baddeleyite-type hafnium oxide, Os$_{Hf}$, net spin 2 μB at charge +2 and 3 μB at charge +1; HISS; mass-weighted structural difference ΔQ = (Σ m$_{i}$ ΔR_i²)^½ between charge states +2 and +1 4.79 amu^½ Å; largest atom displacement on changing charge state, +2/+1 0.48 angstrom